| Formula | Space group | Method | Remark | Result |
|---|---|---|---|---|
| CrFe₅Pd₄ | Cmmm, No. 65 | DFT (PBEsol) | doubtful | mass per unit volume 9.998 g/cm³; nearest-neighbor distance averaged over all atoms 2.499 Å; unit-cell edge length a 3.820 Å; b lattice parameter 17.22 Å; c-axis length 3.822 Å; mean bond length at the Cr site for 8-fold coordination 2.429 Å |
| Ca₂PdCuAl₄ | Amm2, No. 38 | r2SCAN meta-GGA | - | mass per unit volume 3.797 g/cm³; nearest-neighbor distance averaged over all atoms 2.615 Å; unit-cell edge length a 7.185 Å; b lattice parameter 4.152 Å; c-axis length 10.50 Å; Ca-site bond length averaged over the 17 nearest neighbours 3.397 Å |
| ordered Mg₀.₂₅Zn₀.₇₅S₀.₅Se₀.₅ | Cmm2, No. 35 | r2SCAN meta-GGA | - | mass per unit volume 4.192 g/cm³; nearest-neighbor distance averaged over all atoms 2.392 Å; unit-cell edge length a 7.895 Å; b lattice parameter 7.939 Å; c-axis length 5.593 Å; Mg-site bond length averaged over the 4 nearest neighbours 2.485 Å |
| Cu₇Co | Fm3̄m, No. 225 | r2SCAN meta-GGA | not the ground state | mass per unit volume 9.085 g/cm³; nearest-neighbor distance averaged over all atoms 2.534 Å; unit-cell edge length a 7.168 Å; Cu-site bond length averaged over the 12 nearest neighbours 2.534 Å |